Simulation summary

At the DFT (PBE) level, Sb substituting for Se in wurtzite ZnSe [P63mc] (under +2% of biaxial strain in the (0001) plane, 1 in 18) (remark: doubtful) shows a net spin magnetic moment per cell of 0.251 μB and a largest on-site spin moment of 0.128 μB.
At the DFT (r2SCAN) level, a neutral Y-on-Zn antisite in spinel Y2ZnS4 (28-atom supercell, elemental reference states) shows an E_form of -2.49 eV.